crystal	symmetry	case	functional	result
BiCuCe	#216	on the lattice of CePdBi	GGA-PBE	average Fermi velocity 0.852 10⁵ m/s; spin polarization near the Fermi level 71.36 %; maximum local spin moment 0.767 μB
Ru<sub>3</sub>TaTi<sub>2</sub>	#123	-	SevenNet-l3i5 (machine-learned potential)	softest optical mode frequency at q = 0 (negative if unstable) -36.45 cm⁻¹
BaCaHf2O6	P4/mmm	at 3 GPa	GGA-PBE	unit-cell edge length a 5.850 Å; unit-cell parameter c 4.132 Å; calculated density 7.403 g/cm³; ⟨d<sub>NN</sub>⟩ 2.236 Å; smallest first-neighbour distance of oxygen 2.066 Å; first-shell O bond distance (max.) 2.069 Å
Ti4InAlC2	P-6m2	+1.5% biaxial strain in the (0001) plane	GGA-PBE	calculated band gap 0.00 eV